Calculations on a neutral scandium-site vacancy (site 4 of 4) in monoclinic Sc<sub>5</sub>Ta<sub>5</sub>Ge<sub>6</sub> [Pm, No. 6] (32-atom cell, chemical potentials of the pure elements) with r²SCAN yield a formation energy of 2.73 eV.